With r2SCAN, we obtain for the (100) surface of Ca2Pd2Ga (space group C2/c) (14.3 Å film) a surface energy σ of 1.0 J/m2. With r2SCAN, we obtain for the tetragonal SrIrCoB2 (100) surface (space group I-4m2, no. 119) (3.7 Å thick layer) a surface energy σ of 1.9 J/m2. With PET-OMat-S (machine-learned potential), we obtain for the tetragonal TaCu2Al (110) surface (space group P4/mmm, no. 123) (6.1 Å thick layer) a surface energy σ of 1.8 J/m2. With vdW-DF3-opt1, we obtain for the tetragonal MgRh2Al (110) surface (space group P4/mmm, no. 123) (10.6 Å thick layer) (remark: doubtful: it includes the strain energy of another functional's geometry) a surface energy σ of 2.1 J/m2. Calculations on the hexagonal ThCd2 (10-11) surface (space group P6/mmm, no. 191) (13.3 Å thick layer) with HSE06 (remark: doubtful: it includes the strain energy of another functional's geometry) yield a surface energy σ of 0.9 J/m2. Calculations on the hexagonal Zr6SiSb2 (10-10) surface (space group P-62m, no. 189) (13.0 Å thick layer) with vdW-DF2 (remark: doubtful: it includes the strain energy of another functional's geometry) yield a surface energy σ of 1.2 J/m2. With HSE06, we obtain for the tetragonal Ru2Pt2NiAl5 (110) surface (space group P4/mmm, no. 123) (6.4 Å thick layer) (remark: doubtful: it includes the strain energy of another functional's geometry) a surface energy σ of 1.8 J/m2. With PBEsol, we obtain for the (110) surface of TaRuFeAl (space group F-43m) (4.2 Å film) (remark: doubtful) a surface energy σ of 2.8 J/m2. With PBEsol, we obtain for the monoclinic LaBiO2Se (010) surface (space group P21/m, no. 11) (8.1 Å thick layer) a surface energy σ of 0.6 J/m2. Calculations on the (100) surface of Cs2PdH4 (space group P42/mnm) (15.3 Å film) with PBEsol yield a surface energy σ of 0.2 J/m2. With PBEsol, we obtain for the cubic Ti3In (111) surface (space group Pm-3m, no. 221) (4.7 Å thick layer) a surface energy σ of 1.8 J/m2. With PBEsol, we obtain for the rhombohedral ordered In0.6Ga0.4P0.2Sb0.8 (11-20) surface (space group R3m, no. 160) (8.8 Å thick layer) a surface energy σ of 0.4 J/m2.